PBE0-D3(BJ) gives gaseous Cu(acac)(CO) (acac: acetylacetonato) a d(Cu-O), centre to ligand of 1.923 Å, a d(Cu-C), centre to ligand of 1.765 Å, an intrinsic atomic orbital (IAO) charge of the central Cu atom of 0.85 e and a Q_Bader of the central Cu of 0.80 e.
ωB97X-D3(BJ) gives gaseous Cu(OMe)2 (name: dimethoxocopper) a center–ligand internuclear distance R(Cu–O) of 1.740 Å and an O-Cu-O bond angle of 180 deg.
ωB97X-D3(BJ) predicts that the gas-phase protolysis Cu(acac)2 + HCl → Cu(acac)Cl + Hacac (Hacac: acetylacetone (enol), acac: acetylacetonate) has a length of the reacting Cu–O bond in the first reactant of 1.92 Å, a BO_Mayer(Cu–O) of the reacting bond in reactant 1 of 1.16, a Hirshfeld partial charge on the Cu atom of the first reactant of 0.65 e, a r(H-Cl) for the reacting bond of reactant 2 of 1.28 Å and a Mayer bond order of the reacting H-Cl bond in the second reactant of 0.99.
ωB97X-D3(BJ) predicts that gaseous Cu(acac)(C2H4) (name: (acetylacetonato)(ethylene)copper) has a center–ligand internuclear distance R(Cu–O) of 1.940 Å, a center–ligand internuclear distance R(Cu–C) of 2.003 Å, a C2H4-Cu-O angle of 131 degrees and an O-Cu-O bond angle of 98 deg.
ωB97X-D3(BJ) predicts that the gas-phase protolysis Cu(acac)2 + HCOOH → Cu(HCOO)(acac) + Hacac (Hacac: acetylacetone (enol), acac: acetylacetonate) has a length of the reacting Cu–O bond in the first reactant of 1.92 Å, a BO_Mayer(Cu–O) of the reacting bond in reactant 1 of 1.16, a Hirshfeld partial charge on the Cu atom of the first reactant of 0.65 e, a r(H-O) for the reacting bond of reactant 2 of 0.97 Å and a Mayer bond order of the reacting H-O bond in the second reactant of 0.95.
ωB97X-D3(BJ) gives the gas-phase protolysis Cu(hfac)(vtms) + HCl → Cu(vtms)Cl + Hhfac (Hhfac: hexafluoroacetylacetone (enol), hfac: hexafluoroacetylacetonate, vtms: vinyltrimethylsilane, SiC5H12) a length of the reacting Cu–O bond in the first reactant of 1.97 Å, a BO_Mayer(Cu–O) of the reacting bond in reactant 1 of 0.84, a Hirshfeld partial charge on the Cu atom of the first reactant of 0.46 e, a r(H-Cl) for the reacting bond of reactant 2 of 1.28 Å and a Mayer bond order of the reacting H-Cl bond in the second reactant of 0.99.
ωB97X-D3(BJ) gives the transition state of the gas-phase ligand exchange Cu(acac)2 + SiH2Cl2 → Cu(acac)Cl + SiH2ClOC(CH3)(CHC(CH3)(O)) (doublet path; acac: acetylacetonate) a d(Cu–O) of the breaking bond of 1.91 Å, a Mayer bond order of the scissile copper–oxygen bond of 0.81, a d(Si–Cl) of the breaking bond of 2.42 Å, a Mayer bond order of the scissile silicon–chlorine bond of 0.62, a bond-forming Cu···Cl distance of 2.33 Å and a Mayer bond order between the bond-forming Cu and Cl atoms of 0.58.
ωB97X-D3(BJ) gives gaseous CuO2⁻ (triplet, anion of: copper dioxide) a center–ligand internuclear distance R(Cu–O) of 1.740 Å and an O-Cu-O bond angle of 180 deg.
PBE0-D3(BJ) predicts that gaseous Cu(hfac)2(SMe2) (hfac: hexafluoroacetylacetonato) has a d(Cu-O), centre to ligand of 1.937 Å, a d(Cu-S), centre to ligand of 2.649 Å, an intrinsic atomic orbital (IAO) charge of the central Cu atom of 1.30 e and a Q_Bader of the central Cu of 1.26 e.
ωB97X-D3(BJ) predicts that gaseous Cu(OMe)2⁻ (singlet, anion of: dimethoxocopper) has a center–ligand internuclear distance R(Cu–O) of 1.843 Å and an O-Cu-O bond angle of 176 deg.
ωB97X-D3(BJ) predicts that the gas-phase protolysis Cu(dmap)2 + HCl → Cu(dmap)Cl + Hdmap (Hdmap: 1-dimethylamino-2-propanol, dmap: 1-dimethylamino-2-propoxide) has a length of the reacting Cu–O bond in the first reactant of 1.88 Å, a BO_Mayer(Cu–O) of the reacting bond in reactant 1 of 1.17, a Hirshfeld partial charge on the Cu atom of the first reactant of 0.57 e, a r(H-Cl) for the reacting bond of reactant 2 of 1.28 Å and a Mayer bond order of the reacting H-Cl bond in the second reactant of 0.99.
ωB97X-D3(BJ) gives gaseous Cu(acac)(PF3) (name: (acetylacetonato)(trifluorophosphine)copper) a center–ligand internuclear distance R(Cu–O) of 1.945 Å, a R_Cu–P of 2.100 Å, an O-Cu-O bond angle of 97 deg, a θ_min(O–Cu–P) of 131 deg and a largest ∠O–Cu–P of 132 deg.